DFT results

When Y3ScO6 [No. 148] (-2% uniaxial strain along [11-20]) is calculated with optB88-vdW, the theoretical electronic band gap is 4.6 eV. When Mg4SSe3 [No. 221] (-1.5% uniaxial strain along [001], other dimensions held) is calculated with DD-r2SCANH, the theoretical electronic band gap is 3.4 eV. When TiRuAl [No. 63] is calculated with PBEsol, the theoretical electronic band gap is 0.0 eV. We ran revM06 on Ga2GeSe [No. 122] (at 8 GPa) and found that its theoretical electronic band gap is 3.1 eV. When HgBeZn2S2Se2 [P2] is calculated with GW (G0W0@HSE06), the theoretical electronic band gap is 2.4 eV. When Al4P3As [No. 115] (+1.6% uniaxial strain along [100], other dimensions held) is calculated with MN12-SX, the theoretical electronic band gap is 2.1 eV. When TiNbZn2 [No. 123] is calculated with PBEsol, the theoretical electronic band gap is 0.0 eV. We ran HSE06 on Mg3ZnO4 [No. 215] and found that its theoretical electronic band gap is 4.5 eV. We ran revPBE0+SOC on Cd2Hg2STe3 [R3m] and found that its theoretical electronic band gap is 0.4 eV. When WMo2 [P-1] (+1.5% biaxial strain in the (010) plane) is calculated with HISS, the theoretical electronic band gap is 0.0 eV. When FeCo [No. 38] is calculated with HISS (remark: doubtful: it relaxed to a cell whose proportions differ from the given one's by over 8%), the theoretical electronic band gap is 0.0 eV. Experimentally, FeCo (phase not stated) has a band gap of 0 eV (metallic, no gap). We ran r2SCAN on MgSn8 [No. 139] and found that its theoretical electronic band gap is 0.0 eV. We ran r2SCAN on MgHg3S2Te2 [Pm] (-0.8% biaxial strain in the (001) plane) and found that its theoretical electronic band gap is 0.0 eV. We ran evGW@r2SCAN on Ba2SrZnS4 [No. 10] and found that its theoretical electronic band gap is 3.1 eV. We ran PBEsol+D3 on cubic BaSi2 and found that its theoretical electronic band gap is 0.0 eV. In experiments on BaSi2 (orthorhombic, BaSi2 type, Pnma), the band gap is 1.3 eV (300 K, indirect; one of two listed values). When FrCs4HBr4 [No. 87] is calculated with HSE06, the theoretical electronic band gap is 3.8 eV.